Computed values

r2SCAN gives GaY6P2Se3 (C2/m) a d_NN(Y–P) of 2.79 Å, a d_NN(Y–Ga) of 2.83 Å and a d_NN(Y–Se) of 2.91 Å.

r2SCAN gives Ba2AuIn3Sn4 (P-4m2) a d_NN(In–Sn) of 2.83 Å, a d_NN(Au–Sn) of 2.91 Å and a d_NN(Ba–Au) of 3.71 Å.

r2SCAN gives Li4AlRhO6 (lithium aluminum rhodium oxide) (C2) a d_NN(Al–O) of 1.91 Å, a d_NN(Rh–O) of 1.95 Å and a d_NN(Li–O) of 2.02 Å.

r²SCAN+rVV10 predicts that C13H15Cl4N3O2Sn (P-1) has a d_NN(N–H) of 1.03 Å, a d_NN(H–C) of 1.08 Å, a d_NN(C–O) of 1.22 Å, a d_NN(N–C) of 1.33 Å, a d_NN(Sn–O) of 2.12 Å and a d_NN(Sn–Cl) of 2.40 Å.